First-principles data

When TiZn2 in P-62m is calculated with r2SCAN meta-GGA (remark: doubtful), the basal-plane ρe-ph at 300 K is 69.53 micro-ohm cm, the c-axis resistivity due to electron-phonon scattering at 300 K is 27.30 micro-ohm cm, the λe-ph is 0.160 and the mean free path le of conduction electrons at 300 K is 7.501 nm.